Compound	Symmetry	Functional	Remark	Alloy formation enthalpy from the Fm-3m parent compounds NaH and LiH [meV atom⁻¹]
cubic ordered Na0.75Li0.25H	Pm-3m, No. 221	r2SCAN+D3(BJ)-ATM	doubtful: the cell and its end members may not have kept one structure	42.21